When Ca2CrO4 (Pna21, #33) is calculated with r2SCAN+U, the lead of the best altermagnetic order over the best other is -0.3 meV per magnetic atom.
When Na3AsS4 (I-43m, #217) is calculated with derived from AFQMC on cohesion (with the RPA's size correction), the correlation contribution to the cohesive energy is 1.41 eV per atom.
We ran r²SCAN on cubic perovskite SrCoO3 (Pm-3m, #221) and found that its formation energy is -1.94 eV/atom.
When Mn3Fe4 (I4/mmm, #139) is calculated with r²SCAN, the density is 7.29 g/cm³, the energy above competing phases is 62 meV/atom, the cohesive energy is 3.99 eV/atom and the states at Fermi level is 0.75 per eV per atom.
We ran r²SCAN on the (100) surface of pseudocubic Si3P4 (P-43m) and found that its semilocal ionisation energy is 5.31 eV and its semilocal electron affinity is 4.70 eV.
We ran r²SCAN on the Zr5AgBi3(0001) surface (P63/mcm, #193) and found that its work function is 3.30 eV.
We ran r²SCAN on the Ti2TaGe2(221) surface (P4/mbm, #127) and found that its surface energy is 1.99 J/m2.
We ran r²SCAN on Ti3Zn2 (I4/mmm, #139) and found that its density is 5.77 g/cm³, its energy above competing phases is 2 meV/atom, its cohesive energy is 3.60 eV/atom and its states at Fermi level is 0.76 per eV per atom.
We ran r2SCANh on Li2MnH4 (Cmmm, #65) and found that its volume is 9.8 Å³/atom.
We ran r²SCAN on KAsO2 (Cc, #9) and found that its density is 3.40 g/cm³, its energy above competing phases is 18 meV/atom and its cohesive energy is 4.00 eV/atom.
When BaInAs (Pnma) is calculated with r2SCAN+rVV10, the density is 5.72 g/cm³, the energy above competing phases is -19 meV/atom, the cohesive energy is 3.65 eV/atom and the states at Fermi level is 0.08 per eV per atom.
When RbZn4As3 (P4/mmm) is calculated with r²SCAN, the formation energy is -0.39 eV/atom.
We ran r²SCAN on Ag2MgSiSe3S (Cm, #8) and found that its volume is 24.2 Å³/atom.
When Li2MnSiO4 (Pmn21) is calculated with r2SCAN+U, the formation energy is -2.63 eV/atom.
When delafossite LaCuO2 is calculated with r2SCAN+U, the bulk modulus is 107 GPa. As measured, it has a bulk modulus of 154 GPa (delafossite, powder, 298 K, 3rd-order Birch-Murnaghan fit, high-pressure XRD).
When the Ca4SnS5(001) surface (I4/mmm, #139) is calculated with r2SCAN+rVV10, the surface energy is 0.45 J/m2.
When MgHgSe2 (Pmn21, #31) is calculated with r2SCAN+rVV10, the bulk modulus is 51 GPa.
When Ge3Se2S (P3m1, #156) is calculated with HSE, the theoretical least direct gap is 0.72 eV.
We ran r²SCAN on LiHgAsO4 (I-4, #82) and found that its formation energy is -1.34 eV/atom.
We ran G0W0 from r2SCAN (with r2SCAN's spin-orbit coupling added) on Rb2LiScF6 (Fm-3m) and found that its theoretical least direct gap by G0W0 with spin-orbit coupling is 12.08 eV and its theoretical excess of the least direct gap over the band gap by G0W0 with spin-orbit coupling is 0.00 eV.
When CuCd2AlSe4 (Cm) is calculated with r²SCAN, the magnetic moment is 0.00 μB/atom.
We ran r²SCAN on TiTaAlC (P63mc, #186) and found that its volume is 14.0 Å³/atom.
When Sb2Te3 (Pnma, #62) is calculated with diffusion Monte Carlo on cohesion (with LDA's fixed nodes, against r2SCAN+rVV10), the correction by diffusion Monte Carlo to the cohesive energy is -0.16 eV per atom.
We ran r2SCAN+rVV10 on AgAlGeTe4 (I-4, #82) and found that its formation energy is -0.25 eV/atom.